Computed values

| formula | space group | case | method | remark | result | lab value |
|---|---|---|---|---|---|---|
| CrRe2O9 | P4/mmm | in the unit cell of WRe2O9 | DFT (PBE) | doubtful | density of states within about 0.4 eV of the Fermi energy 0.248 states/eV per atom | - |
| thiospinel CuTi2S4 | Fd-3m | - | DFT-LDA | doubtful | density of states within about 0.4 eV of the Fermi energy 0.447 states/eV per atom | - |
| RuPtCu2Al8 | C222 | biaxially strained by -0.75% in the (001) plane | DFT (PBE) | - | density of states within about 0.4 eV of the Fermi energy 0.422 states/eV per atom | - |
| Ta2W2Se5Te3 | P3m1 | +4.5% biaxial strain in the (0001) plane | DFT-LDA | doubtful: the average over energy may be far from the value at the Fermi level itself, and can even change the other way | density of states within about 0.4 eV of the Fermi energy 0.375 states/eV per atom | - |
| HfNb2N3 | P4/mmm | at a pressure of 6 GPa | SCAN | - | density of states within about 0.4 eV of the Fermi energy 0.427 states/eV per atom | - |
| cubic perovskite SrCoO3 | Pm-3m | FM | DFT (PBE) | - | density of states within about 0.4 eV of the Fermi energy 0.702 states/eV per atom; spin polarization near EF -72.06 %; largest single-site spin moment (m_max) 1.853 μ_B | SrCoO3 (cubic perovskite, Pm-3m): ordered moment = 2.1 μB (polycrystal, for Co, electrochemical synthesis) |
| TaW2MoS8 | Pmm2 | [100], [001] shear strain component = +6.75% | r²SCAN+D3(BJ) | - | density of states within about 0.4 eV of the Fermi energy 0.204 states/eV per atom; E_strained − E_unstrained 22.75 meV per atom; shear stress 5.878 GPa | - |
| TaWSe2Te2 | P3m1 | (0001) in-plane biaxial strain of +1.5%, no out-of-plane cell relaxation | DFT (PBEsol) | doubtful | density of states within about 0.4 eV of the Fermi energy 0.440 states/eV per atom | - |
| Cd5HgTe6 | C2/m | - | PW91 | - | density of states within about 0.4 eV of the Fermi energy 0.212 states/eV per atom | - |
| Hf2Zr5N7 | R-3m | biaxially strained by -0.75% in the (0001) plane | DFT-LDA | - | density of states within about 0.4 eV of the Fermi energy 0.319 states/eV per atom | - |
| Y2Zn17 | R-3m | +2.4% strain along [0001], no Poisson relaxation | DFT-LDA | - | density of states within about 0.4 eV of the Fermi energy 0.237 states/eV per atom | - |
| TaNbVN3 | P3m1 | at a pressure of 8 GPa | r2SCAN meta-GGA | - | density of states within about 0.4 eV of the Fermi energy 0.262 states/eV per atom | - |
| Ti2RuNiSi2 | P21/m | - | RPBE | - | density of states within about 0.4 eV of the Fermi energy 0.710 states/eV per atom | - |
| Au9Ag2CuIn3 | P3m1 | - | r2SCAN meta-GGA | - | density of states within about 0.4 eV of the Fermi energy 0.306 states/eV per atom | - |
| W2MoReS8 | Pm | - | PBE+D3(BJ) | - | density of states within about 0.4 eV of the Fermi energy 0.319 states/eV per atom | - |
| Co6HfZr2Si6 | C2/m | +1.5% strain applied along the [100] axis | DFT (PBEsol) | - | density of states within about 0.4 eV of the Fermi energy 0.577 states/eV per atom | - |